First-principles data

r²SCAN gives YCuZn (P-62m, hexagonal) a volume of 19 Å³/atom.
MACE-MPA-0 (machine-learned potential) gives a neutral O monovacancy (site 1 of 2) in CdIn2SnO6 (R3, rhombohedral) (30-atom supercell, referenced to the pure elements) a defect formation energy of 3.9 eV.
PET-MAD-S 1.6 (machine-learned potential) predicts that the NbIrB3 (001) surface (Cmcm, orthorhombic) (6.3 Å slab) has a surface energy of 2.5 J/m2.
HSEsol gives Ni2Rh2Pd (Immm, orthorhombic) a density of states within about 0.4 eV of the Fermi level of 0.525 states/eV per atom, a spin polarisation near the Fermi level of -37.33 % and a largest spin moment on one atom of 1.190 μB.